First-principles data

crystal; space group; case; method; remark; result
rearranged amorphous Si3N4 with F and NH; -; one impact of a neutral 35 eV Ar atom, incident along the normal, on a line that passes 1.77 Å from H 0.7 Å above the top and 1.30 Å from N at the top, slab at 0 K, depths below the host's highest atom, negative above it; r²SCAN molecular dynamics; "one trajectory, not a mean; a learned potential made the glass"; "kinetic energy of the slab (at 1 fs) 0.00 eV; kinetic energy of the slab (at 6 fs) 0.00 eV; kinetic energy of the slab (at 11 fs) 0.04 eV; kinetic energy of the slab (at 16.3 fs) 0.73 eV; kinetic energy of the slab (at 22.1 fs) 3.79 eV; kinetic energy of the slab (at 29.1 fs) 9.79 eV"
freestanding ZrO2 membrane with (112) faces and 8 cation layers, derived from the tetragonal P42/nmc polymorph; -; indexed on a 3.6 × 3.6 × 5.2 Å cell, with 1 × (O replaced by NH) on each face per 37 Å² cell; one-shot HSE06 on r²SCAN+rVV10 orbitals and geometries; "not checked against measurements; sensitive to the arrangement of H; the k-mesh can miss a band edge"; "electron affinity (mean of both faces) 1.48 eV; theoretical band gap (counting any surface states) 5.13 eV"
tetragonal intermetallic TiAl3; I4/mmm, tetragonal; Nb incorporated on the Ti sublattice (NbTi), rich limits set by the pure elements or spontaneous vacancies, ignoring other compounds; r2SCAN meta-GGA; not checked against measurements; "solution energy (Ti-rich, Nb from bulk Nb) -0.18 eV; solution energy (Al-rich, Nb from bulk Nb) -1.92 eV"
SiCl/NiSi2(111) (Si-terminated, Si precoverage 15.6 nm⁻²); -; 1.15 nm² cell; r²SCAN+rVV10//rev-vdW-DF2; "the same calculation in rev-vdW-DF2 missed its lab check on clean surfaces; the surface itself rearranges"; "formation energy (against SiH4(g), HCl(g) and H2(g)) -0.36 eV; change in adsorption energy from the clean surface (positive if weaker) 0.45 eV"
rutile MgF2; -; Rh incorporated on the Mg sublattice (RhMg); DD-RSH-CAM; a further charge may be stable; lowest stable charge -1 e
alpha-CaF2; -; Au incorporated on the Ca sublattice (AuCa); G0W0@r²SCAN + r²SCAN relaxation energies; "spin-orbit coupling matters here, and is left out; less sure for a partly filled d or f shell; a charge may not be stable; an unsure finite-size correction; the carriers may be the host's own; the host's gap may be too narrow; not converged with the cell's size; not checked against measurements"; transition level above valence band (+3/+2) 0.72 eV
bare Ru(0001); -; "band of the in-plane vibration of H bonded to three Ru (the higher in wavenumber of 2 such; one mode per cell) at the reacting site after the step EtSH → SEt* + H* (EtSH dissociates at a bond to H), 1.0 nm² cell"; r²SCAN+rVV10; "not checked against measurements; the product may have lower forms"; infrared intensity (per cell, field normal to the surface) 0.6 km/mol
Cu; Fm-3m; ordered alloy with Bi on 1 of 16 Cu sites, neutral Cu15Bi cell of symmetry Im-3m, in tension along [110], other stresses relaxed; r2SCAN meta-GGA; -; "transverse strain (along [001], at 8.1% tensile strain) -8.0 %; transverse strain (along [001], at 8.8% tensile strain) -8.8 %; transverse strain (along [001], at 10% tensile strain) -10.9 %"